At the harmonic transition-state theory on rev-vdW-DF2 level, the reaction CHNH* → CH* + NH* on Mo(110) (remark: this method missed its lab check on barriers) shows a base-10 logarithm of the forward reaction rate constant in s⁻¹ at 200 °C of 6.4, a base-10 logarithm of the forward reaction rate constant in s⁻¹ at 300 °C of 7.5, a base-10 logarithm of the forward reaction rate constant in s⁻¹ at 400 °C of 8.4 and a log10(k_rev/s⁻¹) at 300 °C, per site at unit coverages of -3.0. According to harmonic transition-state theory on r2SCAN+rVV10//rev-vdW-DF2, the reaction Ru(PhEt)(chd)* → Ru(cyclo[C(CH2CH2)CHCHCHCHCH])(chd)* + H* on Ru(10-15) (PhEt: ethylbenzene, chd: 1,3-cyclohexadiene) (remark: the same calculation in rev-vdW-DF2 missed its lab check on barriers; a bond is so stretched that an adsorbate may be little more than its pieces) has a base-10 logarithm of the forward reaction rate constant in s⁻¹ at 200 °C of 8.2, a base-10 logarithm of the forward reaction rate constant in s⁻¹ at 300 °C of 8.9, a base-10 logarithm of the forward reaction rate constant in s⁻¹ at 400 °C of 9.4 and a log10(k_rev/s⁻¹) at 300 °C, per site at unit coverages of 7.4.